{"formula": "ZrNb2WN4", "sg": "P3m1", "case": "(11-20) surface, 7.4 Å film", "xc": "BLYP", "remark": "doubtful: it includes the strain energy of another functional's geometry", "surface energy σ [J/m²]": 1.64}